r2SCAN+rVV10 predicts that a free-standing (11-20) film of 6 cation layers cut from α (corundum, R-3c) Al2O3 (indexed on a 4.8 × 4.8 × 13.0 Å cell, bare) (remark: not checked against measurements; the k-mesh can miss a band edge) has an ionisation energy (mean of both faces) of 7.27 eV, an electron affinity (mean of both faces) of 3.23 eV and a calculated band gap (counting any surface states) of 4.04 eV.
r2SCAN meta-GGA gives B2 PdCu (remark: not checked against measurements) an electron-phonon coupling constant λ of 0.0996, a transport electron-phonon coupling constant λ_tr of 0.146 and a logarithmic average phonon energy ω_log of 13.0 meV.
transition-state theory on rev-vdW-DF2//r2SCAN+rVV10 gives the reaction H2(g) + Cl* → H* + HCl(g) (exchange with a surface group; the two bonds swap partners) at a surface Si atom on Cl-terminated Si(001)-(2×1) under +3.0% in-plane strain (surface supercell of 2.51 nm²) (remark: not checked against measurements) a log10 of the rate of crossing the barrier in s⁻¹ (from the gas at 1 Torr, per free site, 400 °C) of -9.4, a log10 of the rate of crossing the barrier in s⁻¹ (from the gas at 1 Torr, per free site, 600 °C) of -6.3, a log10 of the rate of crossing the barrier in s⁻¹ (from the gas at 1 Torr, per free site, 800 °C) of -4.3 and a log10 of the rate of crossing the barrier in s⁻¹ (from the gas at 1 Torr, per free site, 1000 °C) of -2.9.
PBE0-D3(BJ)/SMD//B3LYP-D4 gives aqueous-phase scission of the zirconium–oxygen bond in Zr(OH)3-OZr(OH)3 (a molecular model for ZrO2) by the HF2⁻ ion (plus 3 explicit H2O, etchant conc. 1 M, route beginning with attachment of the incoming group to the metal) (remark: this method missed its lab check; the metal has fewer neighbors than in many solids, so may react far more easily than its film; the metal may hold too few waters; ωB97M-V's barriers on metals are below measured ones; forms with a further bridge, which can be much lower, were left out) a Gibbs energy barrier at 25 °C (largest rise from the reactants or any minimum reached first) of 45.9 kJ/mol and a log10 of the Eyring rate per bond in s⁻¹ (25 °C, 1 mol/L of etchant) of 4.7.
LC-ωPBE-D3(BJ)/SMD//B3LYP-D4 gives the aqueous cleavage of the Ti-O bond of Ti(OH)2F-OTi(OH)3 (a cluster model of TiO2) by HF with H3O⁺ (3 further explicit waters, etchant at 1 mol/L, its parts already together, a path on which the metal first binds the new group) (remark: this method missed its lab check; the vibrations don't confirm a saddle; includes the metal's uptake of water; the metal may hold too few waters; forms with a further bridge, which can be much lower, were left out) a Gibbs energy of the first transition state relative to the separated reactants (Ti-F forms and 2 H transfers, 25 °C) of 25.8 kJ/mol.
transition-state theory on r2SCAN+rVV10 predicts that the reaction SiH2Cl2(g) → SiHCl2* + H* (dissociative adsorption) at the two atoms of one dimer (bare Si and bare Si) on clean Si0.25Ge0.75(001)-(2×1) strained to Si (−3.0%) (surface supercell of 2.36 nm²) (remark: this method missed its lab check on barriers; one random arrangement of the alloy) has a log10 of the rate of crossing the barrier in s⁻¹ (from the gas at 1 Torr, per free site, 300 °C) of 2.4, a log10 of the rate of crossing the barrier in s⁻¹ (from the gas at 1 Torr, per free site, 400 °C) of 2.2, a log10 of the rate of crossing the barrier in s⁻¹ (from the gas at 1 Torr, per free site, 500 °C) of 2.1, a log10 of the rate constant of crossing the barrier in s⁻¹ (from the adsorbed state, 300 °C) of 10.4, a log10 of the rate constant of crossing the barrier in s⁻¹ (from the adsorbed state, 400 °C) of 10.7 and a log10 of the rate constant of crossing the barrier in s⁻¹ (from the adsorbed state, 500 °C) of 10.8.
r2SCAN+rVV10 predicts that the TiN(100)-supported Ta_5 cluster (bare support) (without surface reaction) (remark: this method missed its lab check; the program warned about an electronic state) has an energy of the heaped or upright form less the flat-lying form of -0.09 eV.
RPBE//rev-vdW-DF2 predicts that CO overlayer on tetragonal WSi2(112) with Si termination (A = 1.24 nm²) (remark: not checked against measurements) has a mean adsorption energy per adsorbate (negative if bound) (0.8 per nm²) of -0.40 eV.
optB88-vdW//rev-vdW-DF2 gives the reaction Co(iPr-amd)2(g) + Al(CH3CH(CH2)CH3)3(g) → CoAl(s) + 3 CH3C(CH2)CH3(g) + 10/3 CH3CCH(g) + 2 CH3CN(g) + 2 HCN(g) + 47/6 H2(g) (iPr-amd: N,N'-diisopropylacetamidinate) (remark: this method missed its lab check, putting depositions too far uphill) an electronic reaction energy of 14.81 eV, a reaction free energy with each gas at 1 bar (200 °C) of 0.78 eV, a reaction free energy with each gas at 1 bar (300 °C) of -1.64 eV and a reaction free energy with each gas at 1 bar (400 °C) of -4.06 eV.
r2SCAN meta-GGA gives O-vacancy defect near the interface of an amorphous SiO2 film on amorphous InGaZnO4 (0.7 Å from interface 2 in a-InGaZnO4, coordinated by 1 In, 1 Si and 1 Zn, E_F at the a-InGaZnO4 VBM, chemical potential referenced to O2 molecules) (remark: one site in one model; not checked against measurements) a formation energy (charge +1) of 4.20 eV and a formation energy (charge 0) of 4.99 eV.
r2SCAN+rVV10 predicts that 4-atom In cluster on the W(110) surface (without surface reaction) (remark: this method missed its lab check) has an energy of the heaped or upright form less the flat-lying form of 1.15 eV.
B3LYP-D4/C-PCM gives the second intermediate in the aqueous cleavage of the Si-N bond of Si(NH2)2(OH)-N(SiH3)2 (a cluster model of silicon nitride) by HF with H3O⁺ (3 further explicit waters, etchant at 1 mol/L, its parts already together, associative path; at this point: adduct) a Si-N distance (bond to the leaving group) of 1.736 Å, a Si-F distance (new bond) of 1.641 Å and an angle between the new bond and the bond to the leaving group of 115 degrees.
r2SCAN+rVV10 predicts that MoCl5 adsorbed on a full inhibitor layer of benzenethiol (bound by PhSH → C6H5* + S* + ½ H2; 2.0 per nm²), less one molecule per cell, on bare Mo(110) (1.54 nm² cell) has a shortest distance from the molecule's Cl to the surface's Mo of 2.43 Å, a shortest distance from the molecule's Mo to the surface's Mo of 2.67 Å, a height of the precursor's Mo above the undisturbed layer's top heavy atom of -0.1 Å and a net Bader charge of the adsorbed molecule of -1.77 e.
transition-state theory on rev-vdW-DF2//r2SCAN+rVV10 predicts that the reaction O-[C3H9Si]* + MoO2Cl2 → O-MoOCl2(O[C3H9Si])* at a full inhibitor layer of (dimethylamino)trimethylsilane (bound by SiMe3(NMe2) + H* → SiC3H9* + C2H7N; 2.5 per nm²) on alpha-cristobalite SiO2(101) with 4.9 surface hydroxyls per nm² present as single silanols (surface cell area 1.63 nm², p = 10 Pa) (remark: not checked against measurements; the product can fall back, so it assumes a further step that takes 1 s; with estimated vibrations) has a log10 of the net rate per site in s⁻¹, ignoring competing reactions (250 °C) of -17.8, a log10 of the net rate per site in s⁻¹, ignoring competing reactions (400 °C) of -14.3 and a log10 of the net rate per site in s⁻¹, ignoring competing reactions (550 °C) of -13.0.
r2SCAN+rVV10 predicts that wurtzite-type GaN with magnesium substituted on 16.7% and titanium on 16.7% of the cation sites ((0001) film, biaxial strain ε = -2%, one quasi-random cation arrangement in a Ga32Mg8Ti8N48 cell) has a mean Born effective charge of N (perpendicular to c) of -2.70 e and a mean Born effective charge of N (along c) of -2.85 e.
HSE06 hybrid DFT gives monoclinic (P21/c) HfO2 with Si on 3.12% of the cation sites and Sn on 3.12% of the cation sites (stress-free, one quasi-random Hf30SiSnO64 cell) (remark: not checked against measurements) a mean optical permittivity of 4.23.
r2SCAN meta-GGA predicts that an isolated [110] wire in vacuum, 0.8 nm in diameter, of Al1 Pt1 (space group No. 198) (24-atom Al12Pt12 repeat unit) (remark: not checked against measurements) has an excess energy over the bulk crystal (0 K) of 0.898 eV/atom and an excess energy per nominal surface area (0 K) of 1.99 J/m².
rev-vdW-DF2 gives the band of the Hf-O stretch of OH bonded to Hf (one mode per cell) at the reacting site before the step O-H* + MoO2Cl2 → O-MoO2Cl* + HCl on hydroxylated (-111) face of monoclinic-phase HfO2 with singly coordinated OH at 2.3 nm⁻² and bridging OH at 2.3 nm⁻² (simulation cell of 1.3 nm²) (remark: not checked against measurements; less sure, as it couples to atoms that were held) an infrared intensity (per cell, field normal to the surface) of 25 km/mol.
harmonic transition-state theory on RPBE//rev-vdW-DF2 gives the reaction Ta(C2H5)F4* → Ta(C2H4)F4* + H* on Al-terminated Al3Ta(110) (remark: the barrier may be too low, as DFT didn't follow the whole path) a log10 of the forward rate constant in s⁻¹ (200 °C) of 5.1, a log10 of the forward rate constant in s⁻¹ (300 °C) of 6.4, a log10 of the forward rate constant in s⁻¹ (400 °C) of 7.3 and a log10 of the backward rate constant in s⁻¹ (300 °C, per site at unit coverages) of 7.8.
HSE06-D3(BJ)//r2SCAN+rVV10 predicts that the reaction [C2H3O2]* + Hf(OtBu)4 → OtBu* + [C2H3O2]Hf(OtBu)3 (Hf(OtBu)4 = tetrakis(tert-butoxo)hafnium) at a full inhibitor layer of acetic acid (bound by AcOH + NH2* → C2H3O2* + NH3; 4.3 per nm²) on amorphous Si3N4 with surface densities of 4.3 NH2 and 4.3 NH per nm² (supercell area of 1.16 nm²) (remark: not checked against measurements; a higher saddle may lie on the way; from a constrained structure, not a true saddle; its edge-sharing tetrahedra may be unusually reactive; one patch of a glass that a learned potential made; the slab has a lower form) has a transition-state energy (relative to the separated reactants) of 2.08 eV.
r2SCAN-D4//ωB97X-D3(BJ) predicts that the gas-phase reaction WCl5 + SiH(OSiH3)3 → W(Si(OSiH3)3)Cl4 + HCl (second reactant: a molecular model of a hydride; surface modeled: silica) (remark: not checked against measurements; another of the model's groups binds in the highest saddle, which may lie too low; strong spin-orbit coupling is left out) has an activation enthalpy at 298 K (from separated reactants, doublet path) of 92.8 kJ/mol.
HSE06 on r2SCAN geometries predicts that a Ga atom (neighbours O at 1.86, 1.90, 1.91 and 1.94 Å; nearest metal Zn at 2.94 Å; 2.05 Å from the defect) at an O vacancy (charge +1; the missing O was bonded to 2 In and 2 Ga; nearest metals In at 2.0 Å, Ga at 2.1 Å, Ga at 2.3 Å, In at 2.6 Å and Zn at 2.9 Å) in amorphous InGaZnO4 (remark: a learned potential made the glass; it may ionize in a larger cell; this form is never the stable one in HSE06) has a net s spin on the atom (in its PAW sphere) of 0.015 electrons, a net p spin on the atom (in its PAW sphere) of 0.024 electrons and a net d spin on the atom (in its PAW sphere) of 0.015 electrons.
ωB97M-V/SMD//B3LYP-D4 predicts that aqueous-phase scission of the hafnium–oxygen bond in Hf(OH)3-OHf(OH)3 (a molecular model for HfO2) by the OH⁻ ion (1 further explicit water, etchant at 1 mol/L, hydrolysis) (remark: this method missed its lab check; includes the metal's uptake of water; the metal may hold too few waters; with so few waters the separated reactants lie too high, so the etchant seems too reactive; forms with a further bridge, which can be much lower, were left out) has an electronic energy of the reactant complex relative to the separated reactants of -175.2 kJ/mol, an electronic energy of the transition state relative to the separated reactants (Hf-O breaks) of -117.1 kJ/mol and an electronic energy of the product complex relative to the separated reactants of -117.8 kJ/mol.
r2SCAN meta-GGA gives a random fcc Cu0.917Ga0.083 alloy a lattice constant a of 3.601 Å, a mean Cu-Cu bond length of 2.543 Å, a mean Cu-Ga bond length of 2.558 Å and a mean Ga-Ga bond length of 2.705 Å.
RPBE//r2SCAN+rVV10 gives the reaction SiH4(g) → SiH3* + H* (dissociative adsorption) at the two atoms of one dimer (bare Si and bare Si) on clean Si(001)-(2×1) with one subsurface Sb atom just below the reaction site (surface supercell of 2.36 nm²) (remark: not checked against measurements) an adsorption energy before reaction (negative if bound) of 0.05 eV and a reaction energy (from the separated reactants to the product) of -1.45 eV.
DD-RSH-CAM gives In_Ca in calcium fluoride (space group No. 225) (remark: the host's gap may be too wide; this method missed its lab check) a transition level above valence band (+1/-1) of 9.09 eV, a transition level below conduction band (+1/-1) of 4.25 eV, a transition level above valence band (-1/-3) of 11.99 eV and a transition level below conduction band (-1/-3) of 1.36 eV.
r2SCAN meta-GGA predicts that aluminum (space group No. 225) (tensile loading in the [221] direction, uniaxial stress state) has a lowest phonon frequency (over a small supercell's wavevectors without the translations, negative if imaginary, at 10% tensile strain) of 1.10 THz.
DD-RSH-CAM gives Cd on Si's site in GeSi3 (space group P-4m2) (an ordered alloy, on the 2g site with 2 Si + 2 Ge neighbours at a mean 2.38 Å) (remark: this charge state isn't settled) a distance from the Cd atom to its nearest neighbour, Si (charge +1) of 2.50 Å and a displacement of the Cd atom from the lattice site (charge +1) of 0.12 Å.
RPBE on r2SCAN+rVV10 geometries predicts that one Pb atom on free-standing pristine monolayer InSe (remark: the same calculation in r2SCAN+rVV10 missed its lab check) has a binding energy (at its deepest site, against the free atom, positive if bound) of 0.85 eV and an energy relative to the free atom (at the transition state for passing through) of 1.39 eV.
DFT-LDA predicts that (In, Li) co-doped anatase TiO2 (1 In_Ti + 1 Li_i in 8 f.u.) (Cm symmetry, lowest in energy of the configurations tested, zero-stress cell, axes as in ideal anatase (a ≤ b), single domain at constant strain and 0 K) (remark: the same calculation in r2SCAN+rVV10 missed its lab check) has a permittivity between fields of ±1 MV/cm (along b) of 78.5, a polarization induced by 1 MV/cm (along b) of 6.86 μC/cm² and an energy density stored at 1 MV/cm (along b) of 3.18 J/cm³.
DFT (PBEsol) gives Pca2₁ HfO2 with In on 6.25% and Ta on 6.25% of the cation sites (unstressed, one Hf28In2Ta2O64 special quasi-random structure, single-domain, long axis labelled 1, positive 3 along the polarization relative to the fluorite parent phase) (remark: not checked against measurements) an elastic constant C11 of 370 GPa, an elastic constant C22 of 390 GPa, an elastic constant C33 of 380 GPa, an elastic constant C23 of 131 GPa, an elastic constant C13 of 111 GPa and an elastic constant C12 of 147 GPa.
HSE06 hybrid DFT gives Pca2₁ ZrO2 with 12.5% Sm on cation sites, compensated by vacancies on 3.12% of O sites (zero stress, one Zr28Sm4O62 special quasirandom structure (SQS)) (remark: not checked against measurements; a more distorted form of the stress-free polar phase is lower; 4f levels left out) a calculated band gap (counting any defect levels) of 5.14 eV.